| Compound | Space group | Theory | Result |
|---|---|---|---|
| TaVTe4 | P2/m, monoclinic | HSE | calculated band gap 0.00 eV |
| Rb3Tl3CoF8 | R-3m, rhombohedral | r²SCAN+U | magnetization M 0.20 Bohr magnetons per atom |
| LaSc4Ag5 | P4/mmm, tetragonal | r²SCAN | mean net atomic charge of La from Bader analysis 1.11 e; mean net atomic charge of Sc from Bader analysis 1.55 e; mean net atomic charge of Ag from Bader analysis -1.46 e |
| AgBi2SnSe5 | Cmc21 | r²SCAN+rVV10 | electron occupation of the 4d subshell per silver atom 9.8; centroid of the occupied Ag 4d PDOS (E_F = 0) -3.77 eV; electron occupation of the 6s subshell per bismuth atom 1.9; centroid of the occupied Bi 6s PDOS (E_F = 0) -10.95 eV; electron occupation of the 6p subshell per bismuth atom 2.3; electron occupation of the 5s subshell per tin atom 1.6 |
| SrPdSb2 | Cmcm | r²SCAN+rVV10 | mean net atomic charge of Sr from Bader analysis 1.43 e; mean net atomic charge of Pd from Bader analysis -0.70 e; mean net atomic charge of Sb from Bader analysis -0.37 e |
| MgAu3Ge | P-1, triclinic | r²SCAN | mean net atomic charge of Mg from Bader analysis 1.64 e; mean net atomic charge of Au from Bader analysis -0.66 e; mean net atomic charge of Ge from Bader analysis 0.32 e |
| La2RuCuN | P4/mmm, tetragonal | r²SCAN | bulk modulus 104 GPa |
| KLa5C2Cl10 | P21/c | r²SCAN+rVV10 | electron occupation of the 3p subshell per chlorine atom 5.5; centre of gravity of the occupied Cl 3p states with respect to the top of the valence band -4.43 eV |
| Ba2Pd3 | Cmce, orthorhombic | r²SCAN | electron occupation of the 5p subshell per barium atom 6.0; centroid of the occupied Ba 5p PDOS (E_F = 0) -14.09 eV; electron occupation of the 4d subshell per palladium atom 9.6; centroid of the occupied Pd 4d PDOS (E_F = 0) -2.74 eV |
| FeRh2Pt5 | Fmmm | r²SCAN | modulus of elasticity in shear 95.5 GPa; modulus of elasticity in tension 254 GPa; Poisson's coefficient ν 0.33; ρ 17.5 g/cm3; modulus of hydrostatic compression 245 GPa; universal anisotropy 0.58 |
| UHSe | P-6m2 | r²SCAN | heat of formation -1.25 eV/atom |
| C13H12HgN8 | P-1, triclinic | r²SCAN+rVV10 shifted to the HSE06 gap | refractive index in the long-wavelength limit 1.98; electronic contribution to the dielectric constant 3.94; refractive index at a wavelength of 589 nm 2.12; birefringence in the long-wavelength limit 0.654; birefringence Δn at 589 nm 0.814; Abbe value 7.3 |
| Ca2Ag3InGa4 | P-4m2, tetragonal | r²SCAN | heat of formation -0.32 eV/atom |
| Ba2Ag3In2 | Cmcm | r²SCAN | mean net atomic charge of Ba from Bader analysis 1.23 e; mean net atomic charge of Ag from Bader analysis -0.70 e; mean net atomic charge of In from Bader analysis -0.17 e |
| ScCoSi2 | Cmcm, orthorhombic | r²SCAN | heat of formation -0.69 eV/atom |
| Na2CaV4O12 | P4/nbm | r²SCAN | bulk modulus 49 GPa |